Computed values

With r2SCAN, we obtain for CrFe3Al2 [Cmmm] a mean atomic volume of 12.1 Å3/atom.

Calculations on C<sub>14</sub>H<sub>8</sub>O<sub>4</sub> [P2<sub>1</sub>/c, No. 14] with r2SCAN+rVV10 yield a density of states effective mass for electrons of 3.6 m_e, an effective density of states in the conduction band at 300 K of 1.7e+20 cm^-3, an energy separation between the two lowest conduction bands of 0.00 eV, a hole effective mass m<sub>h</sub>* of 5.8 m_e, a hole density-of-states effective mass of 12 m_e and a VB effective density of states at 300 K of 1e+21 cm^-3.

With r2SCAN+rVV10 shifted to the HSE06 gap, we obtain for Nb<sub>2</sub>F<sub>13</sub> [P-1, No. 2] a direct absorption edge (α = 1 μm⁻¹) of 3.06 eV, a calculated offset of the absorption onset above the band gap of 0.02 eV, a direct absorption edge (α = 10 μm⁻¹) of 3.79 eV, a direct-transition absorption coefficient α(589 nm) of 0.00 per μm and a photovoltaic efficiency limit of a 0.5 μm film from direct optical transitions of 1.0 %.

Calculations on Ir<sub>2</sub>AlO<sub>6</sub> [P321, No. 150] with r2SCAN yield a net magnetization of 0.00 Bohr magnetons per atom.

With r2SCAN, we obtain for Ta6Mo5Sn [Immm] a bare plasma frequency ω<sub>pl</sub> of 3.62 eV, an rms band velocity at the Fermi level of 3.84 ×10⁵ m/s, an interconnect figure of merit ρλ of 15.5 ×10⁻¹⁶ Ω m², a smallest principal plasma frequency of 3.48 eV, a plasma frequency along the direction where it is highest of 3.80 eV and a ρλ along the most favorable axis of 13.2 ×10⁻¹⁶ Ω m².

Calculations on HfMg<sub>2</sub>BiO<sub>6</sub> [R3, No. 146] with HSE06 yield a largest unsigned sphere-projected magnetic moment among oxygen sites of 0.19 Bohr magnetons and a largest unsigned sphere-projected magnetic moment among bismuth sites of 0.12 Bohr magnetons.

With r2SCAN+rVV10, we obtain for MnCoRb<sub>2</sub>S<sub>4</sub> [Fddd, No. 70] a mean Bader basin volume V<sub>Bader</sub> of Rb of 27.5 Å^3, a mean Bader basin volume V<sub>Bader</sub> of Co of 11.7 Å^3, a mean Bader basin volume V<sub>Bader</sub> of Mn of 11.3 Å^3 and a mean Bader basin volume V<sub>Bader</sub> of S of 31.6 Å^3.

With r2SCAN, we obtain for IrPdBa<sub>2</sub>O<sub>6</sub> [I4/m, No. 87] a density of states effective mass for electrons of 4.2 m_e, an effective density of states in the conduction band at 300 K of 2.2e+20 cm^-3, a gap to the next-higher conduction band in the same spin channel of 0.18 eV, a hole effective mass m<sub>h</sub>* of 2.2 m_e, a hole density-of-states effective mass of 2.8 m_e and a VB effective density of states at 300 K of 1.2e+20 cm^-3.

With r2SCAN+U+rVV10, we obtain for FeCo<sub>9</sub>O<sub>20</sub> [P-1, No. 2] an average net Bader charge per Co atom of 1.68 e, an average net Bader charge per Fe atom of 1.97 e and an average net Bader charge per O atom of -0.85 e.

With r2SCAN+rVV10, we obtain for PaPdKTe<sub>3</sub> [Cmcm, No. 63] a density of states effective mass for electrons of 21 m_e, an effective density of states in the conduction band at 300 K of 2.5e+21 cm^-3, an energy separation between the two lowest conduction bands of 0.00 eV, a hole effective mass m<sub>h</sub>* of 1.4 m_e, a hole density-of-states effective mass of 3.1 m_e and a VB effective density of states at 300 K of 1.3e+20 cm^-3.

With r2SCAN, we obtain for Ca3Ni8Cu [R-3m] a G of 50.8 GPa, a tensile modulus of 132 GPa, a Poisson's ratio (μ) of 0.30, a ρ of 6.30 g/cm³, an inverse volume compressibility of 110 GPa and a universal anisotropy factor A<sub>U</sub> of 0.19.

Calculations on RbFeCl4 [Pnma] with r2SCAN+U+rVV10 yield a band gap pressure coefficient of -70.6 meV/GPa, a calculated hydrostatic deformation potential of the gap (dE_g/dlnV) of 0.97 eV, a calculated derivative of the smallest direct gap with respect to ln V of 0.96 eV, a relative change in magnetic moment per unit volumetric strain, (dM/M)/(dV/V) of 0.04 and an inverse volume compressibility of 13.7 GPa.